Compound & Symmetry & System & Functional & Remark & Result \\
\hline
SiHCl$_{3}$ on the wurtzite ZnO (10$\bar{1}$0) surface, bare & - & coverage 0.75 per nm², reacted: split into SiHCl2 (on O and Zn) and Cl (on Zn), 1 Si-Cl bond opened & rev-vdW-DF2//r2SCAN+rVV10 & not checked against measurements; other products may be lower & energy of reactive adsorption from the gas phase, negative for exothermic adsorption -2.44 eV \\
hexagonal Ta$_{2}$AlC & No. 194 & Y diffusion by exchange with a vacancy, begun from Y on an Al site and an Al vacancy, lowest pair configuration with Y relocated to an Ta site & RPBE on r2SCAN geometries & not checked against measurements; an upper bound; activation energies built on it missed their lab check & activation energy for migration within the (001) plane 1.14 eV; highest transition-state energy among the impurity hops, referenced to the ground-state impurity–vacancy complex 0.97 eV \\
cubic SrTiO$_{3}$ (Pm-3m) with Sb at 12.5% of the Ti positions and a dopant density of 2.1 × 10²¹ /cm³ & - & periodic array of neutral dopants, at the undoped r2SCAN lattice, site symmetry m-3m & r2SCAN & not checked against measurements; forms that distort the whole host were lower & mean nearest-neighbour distance of antimony 1.948 angstrom; off-centre displacement of antimony 0.00 angstrom; ⟨d$_{NN}$⟩ of the replaced atom in the pure host 1.953 angstrom \\
(001) facet of CuCl$_{2}$ & - & reaction Cu* + 2 Cl* + HNMe2(g) → Cu vacancy + CuCl(NMe2)(g) + HCl(g) at a top Cu atom (originally bonded to 4 Cl), periodic surface cell, 1.67 nm² in area & rev-vdW-DF2//r2SCAN+rVV10 & r2SCAN+rVV10 missed its lab check on which materials etch; a lower magnetic state may exist; its electronic state is in doubt & net reaction energy per atom removed 2.76 eV \\
hydroxylated α-Al$_{2}$O$_{3}$(0001) (15.3 bridging OH/nm²) & - & band of the skeletal bend at C bonded to three C and Ru (the lower in wavenumber of 2 such; one mode per cell) at the reacting site after the step Ru(dmbd)(CO)3 → Ru(dmbd)(CO)2* + CO (dmbd = 2,3-dimethylbutadiene), computational cell 1.4 nm² in area & PBEsol & such values missed their lab check in r2SCAN+rVV10; the product may have lower forms & ν̃_harm 440 cm^-1 \\
polar Pca2₁ HfO$_{2}$ with cation-site fractions of 6.25% Y and 3.12% Mo & - & zero pressure, single Hf$_{29}$Y$_{2}$MoO$_{64}$ SQS realization, uniform (no nucleation or domain walls) switching via Pbcm with through-plane O displacement past the cations & HSE06 on r2SCAN+rVV10 geometries & not checked against measurements & switching barrier E$_{b}$ 189.6 meV per formula unit \\
reaction SiHCl$_{3}$* → SiCl$_{3}$* + H* on Si-terminated NiSi$_{2}$(111) precovered with 7.8 CO per nm² & - & slab area 1.15 × 10⁻¹⁴ cm² per cell & harmonic transition-state theory on r2SCAN+rVV10//rev-vdW-DF2 & the same calculation in rev-vdW-DF2 missed its lab check on clean surfaces' barriers; the layer has a lower arrangement that the search missed; counts from the reactant's rearranged layer; the top may be too high, as its layer is in a higher form than the reactant's; the layer is metastable; only an estimate, as no saddle converged; may be too fast, as any rise to the separated fragments isn't counted & log10 of the reactive sticking probability at 300 °C, assuming no blocking by the layer -15.1 \\
amorphous In-Ga oxide (In:Ga = 1:1) & - & In atom (bonded to 6 O; 3.90 Å from the defect) at an O vacancy holding one H (charge +1; as H on metal; the missing O was bonded to 2 In and 1 Ga; nearest metals Ga at 1.7 Å, In at 2.2 Å, In at 2.3 Å, In at 3.6 Å and In at 3.7 Å) & r2SCAN & such values missed their lab check, which had only other elements; a learned potential made the glass & ¹¹⁵In quadrupole coupling C_Q (eQV_zz/h) -199 MHz; EFG asymmetry parameter η 0.53 \\